Calculated properties

Within a learned potential, on slabs that it relaxed and DFT didn't, CrO3V in P2/c, no. 13 (face: (1 0 0)) is found to have an area-weighted surface energy of the Wulff shape (MLIP-relaxed slabs, no DFT relaxation) of 1.86 J/m², a relative area of the predominant {hkl} family on the equilibrium crystal shape (ECS), from MLIP-optimized slabs without DFT reoptimization of 33 %, a flatness of the Wulff polyhedron based on surface slabs relaxed only with a machine-learned force field of 1.01, an equilibrium morphology elongation (slabs optimised with an ML potential, not with DFT) of 1.03, a Wulff particle sphericity Ψ (surface slabs relaxed by a machine-learning force field, not DFT) of 0.94 and a Wulff area fraction of {100} from slabs relaxed with a machine-learned potential and not with DFT of 17 %.

lithium boron nitride (Li3BN2) in C2/m, no. 12 (face: (0 1 0)) was studied in a learned potential, on slabs that it relaxed and DFT didn't, where its area-weighted surface energy of the Wulff shape (MLIP-relaxed slabs, no DFT relaxation) equals 0.80 J/m², its relative area of the predominant {hkl} family on the equilibrium crystal shape (ECS), from MLIP-optimized slabs without DFT reoptimization equals 44 %, its flatness of the Wulff polyhedron based on surface slabs relaxed only with a machine-learned force field equals 1.13, its equilibrium morphology elongation (slabs optimised with an ML potential, not with DFT) equals 1.35, its Wulff particle sphericity Ψ (surface slabs relaxed by a machine-learning force field, not DFT) equals 0.90 and its Wulff area fraction of {010} from slabs relaxed with a machine-learned potential and not with DFT equals 9 %.